Simulation summary

Formula  Space group  Theory  States at the Fermi level [per eV per atom]
ScRh6SiP3  P-6  r²SCAN  0.57
CuGa4Rh3Y2  P-4m2, tetragonal  r²SCAN  0.60
Ga14MgZn  Cmmm, orthorhombic  r²SCAN  0.36
FeHfMnTa  P4mm, tetragonal  r²SCAN  0.25
YMg2Rh4Sn  R-3m  r²SCAN  0.25
Hf2SiZr  Cmcm, orthorhombic  r²SCAN  0.71
Zr3Mn2Cu  P4/mmm  r²SCAN  0.77
MnFe5Pt6  Cmmm  r²SCAN  0.50
In3La2Y2  Cmmm, orthorhombic  r²SCAN  0.59
AsCu2La2O2Te  P4mm, tetragonal  r²SCAN  0.22
CuF5Ni  P-1, triclinic  r²SCAN+U  0.16
CuGa4Ti5  P4/mmm, tetragonal  r²SCAN  0.49
Co2YZn10  Fmmm, orthorhombic  r²SCAN  0.32
CaCoIrGe2  I-4m2  r²SCAN  0.30
AgSbZn  Aem2, orthorhombic  r²SCAN  0.055
Th2AlH4  I4/mcm  r²SCAN  0.21